Calculated properties

Compound & System & Functional & Al-I distance (bond that the reaction forms) [Å] & Al-I Mayer bond order (bond that the reaction forms) \\
\hline
complex of Ta(CH$_{3}$)$_{3}$I$_{2}$ with Al(CH$_{3}$)$_{2}$I formed when Ta(CH$_{3}$)$_{2}$I$_{3}$ and Al(CH$_{3}$)$_{3}$ exchange ligands in the gas phase & S = 0 & ωB97X-D3(BJ) & 2.61 & 0.66 \\